Computed values

Calculations on a missing N atom neighboring Zr substituting for Al in aluminum nitride (charge +1, spin 1/2, about Cs symmetry, nucleus: Al with 3 N at 1.86 to 1.90 Å, 2.91 Å from the atom with the most spin) with r2SCAN on HSE06 geometries (remark: the isotropic part lacks core polarization) yield an isotropic component of the aluminum-27 hyperfine interaction of 129 MHz and an axial part b of the aluminum-27 hyperfine interaction (A∥ = A_iso + 2b) of 15.2 MHz. Calculations on Co on Al's site in alpha-Al2O3 (R-3c) (charge +1, spin 1/2, about C3 symmetry, nucleus: Al with 6 O at 1.83 to 2.01 Å, 2.64 Å from the atom with the most spin) with r2SCAN on HSE06 geometries (remark: the isotropic part lacks core polarization) yield an isotropic component of the aluminum-27 hyperfine interaction of 7.12 MHz and an axial part b of the aluminum-27 hyperfine interaction (A∥ = A_iso + 2b) of 1.46 MHz.